## α-AlF₃(011̄2) at its fivefold-coordinated site, ligand transfer F* + GeCl4 → Cl* + GeFCl3, which hands Cl to a top Al atom (originally bonded to 5 F), 1.92 nm² supercell
rev-vdW-DF2//r2SCAN+rVV10 results
remark: not checked against measurements
energy of the most strongly bound state found (relative to the separated reactants): -0.76 eV